[DFT (LDA)] Ti7Al (space group Fm-3m), Al-site Si, 1 of 4 replaced: mean density of states in a window of roughly ±0.4 eV centred on E_F = 1.484 states/eV per atom
[PET-MAD-S 1.6 (machine-learned potential)] Ba2CaS3 (space group Immm), (100) surface plane, 6.4 Å thin film: γ_surf = 0.88 J/m²
[DFT-PBEsol] TiRh2Al3, (110) film, approximately 8 Å thick, indexed in the ordered unit cell, with Co on the outermost Al sites: E_vac − E_F = 4.53 eV
[DFT-PBEsol] ordered Ga0.5Al0.5As (space group P-3m1): volume per atom = 18.5 Å³/atom
[DFT (r2SCAN)] CoNiAl2 (space group P4/mmm) (remark: doubtful): orbital moment m_orb of the most strongly magnetic element = 0.017 μ_B
[hybrid DFT (HSE06)] Ta5Mo (space group P-3m1), (10-10) surface plane, 15.9 Å thin film: mean density of states in a window of roughly ±0.2 eV centred on E_F = 0.881 states/eV per atom
[PBEsol+D3(BJ)] Na2InGaSe4 (space group I-4) (remark: doubtful: it includes the strain energy of another functional's geometry): formation energy = -0.74 eV atom⁻¹
[DFT (r2SCAN)] Ca2RuIrSn4 (space group Pm): volume per atom = 22.3 Å³/atom
[WC] TiV5 (space group P2/m): calculated band gap = 0.00 eV
[DFT (r2SCAN)] Ag8In2Sn (space group C2/m), (110) surface plane, 8.1 Å thin film: avg. NN distance r_NN = 2.811 angstrom, distance between the top and bottom atomic planes of the slab = 7.204 angstrom, minimum nearest-neighbour distance = 2.760 angstrom
[TM] Ti2MoCoIr2Si3 (space group Amm2): mean density of states in a window of roughly ±0.4 eV centred on E_F = 0.717 states/eV per atom
[r2SCAN+rVV10] SrCoTeO5 (space group C2/c), (110) surface plane, 10.4 Å thin film (remark: doubtful: it includes the strain energy of another functional's geometry): γ_surf = 0.92 J/m²